{"formula": "SnO2", "sg": "C2221", "xc": "r²SCAN", "formation enthalpy [eV per atom]": -1.39, "measured": "SnO2 (rutile, P42/mnm): formation enthalpy -138.8 kcal/mol"}
{"formula": "Ga2PAs", "sg": "Pm", "xc": "PBE0", "calculated minimum direct energy gap [eV]": 2.631, "measured": "GaP0.5As0.5 (alloy, F-43m): smallest direct gap 2.04 eV (polycrystal, 1e+17 carriers per cm³, 300 K, electroreflectance)"}
{"formula": "HgCd2MgTe4", "sg": "Pm", "xc": "GLLB-SC", "orientationally averaged effective hole mass (harmonic average) [mₑ]": 0.204}
{"formula": "Sn4CuAg11", "sg": "Amm2", "case": "+1.6% biaxial strain in the (001) plane", "xc": "GGA-PBEsol", "volume per atom [Å³/atom]": 18.2}
{"formula": "LiTi3Se6", "sg": "P-3m1", "xc": "PBE+D3(BJ)", "average DOS within approximately ±0.2 eV of the Fermi level [states/eV per atom]": 0.420}
{"formula": "MnTiPb2O6", "sg": "P4/mmm", "xc": "TPSS", "remark": "doubtful: it includes the strain energy of another functional's geometry", "formation enthalpy [eV per atom]": -1.91}
{"formula": "TcTlO4", "sg": "I41/a", "xc": "RPBE", "remark": "doubtful: it includes the strain energy of another functional's geometry", "formation enthalpy [eV per atom]": -1.33}
{"formula": "AlWN2", "sg": "P3m1", "xc": "GGA-PBE", "C13 [GPa]": 150.3, "C33 [GPa]": 551.4, "C44 [GPa]": 74.33, "directionally averaged bare plasma frequency [eV]": 3.357, "unscreened plasma energy in the basal plane [eV]": 3.140, "c-axis unscreened plasma energy [eV]": 3.752}
{"formula": "Ir5Gd2Tb6C12", "sg": "C2/m", "xc": "PBE+U", "lattice constant a [Å]": 28.18, "unit cell dimension b [Å]": 3.636, "unit-cell parameter c [Å]": 7.479, "angle between the a and c axes of the conventional cell [degrees]": 93.30}
{"formula": "TaNb5C6", "sg": "Pmm2", "xc": "PET-OMAD-S (machine-learned potential)", "arithmetic mean of the Voigt and Reuss shear moduli [GPa]": 113.4, "polycrystalline Young's modulus (Hill) [GPa]": 297.2}
{"formula": "GaAlCdTe4", "sg": "I-4", "xc": "GGA-PBE", "volume per atom [Å³/atom]": 33.8}
{"formula": "antiperovskite Ca3SnO", "sg": "Pm-3m", "xc": "HSE", "calculated minimum direct energy gap [eV]": 0.452}